Computed values

crystal & case & method & remark & result \\
\hline
SiCl2F* → SiClF* + Cl* on Co/Si-terminated CoSi2(110) & - & RPBE//rev-vdW-DF2 & not checked against measurements & reaction energy relative to isolated adsorbed species, without coadsorbate interactions 0.03 eV \\
otherwise clean Ge0.875Sn0.125(001)-2×1, strained to the lattice of Ge (−1.9%) & reaction Cl* + H* → HCl(g) (recombinative desorption) at neighbouring atoms of two dimers in one row (Ge-Cl and Ge-H), 2.56 nm² cell & r2SCAN+rVV10 & not checked against measurements; a state with two lone dangling bonds may have a lower, spin-polarized form; one random arrangement of the alloy & overall reaction energy, products separated 1.81 eV; reaction energy ΔE before by-product desorption, products adsorbed 1.51 eV; energy of desorption of the gaseous product 0.30 eV \\
c-[C(CH2CH3)CH(O)CHCHCH]* + O* → c-[C(CHCH3)CH(O)CHCHCH]* + OH* on Rh(100) & - & optB88-vdW//rev-vdW-DF2 & not checked against measurements & reaction energy relative to isolated adsorbed species, without coadsorbate interactions -0.15 eV \\
the reaction CHC* → C2* + H* on Al/Cu-terminated θ-CuAl2(101) & - & rev-vdW-DF2 & not checked against measurements; the surface itself rearranges & reaction energy relative to isolated adsorbed species, without coadsorbate interactions 0.51 eV \\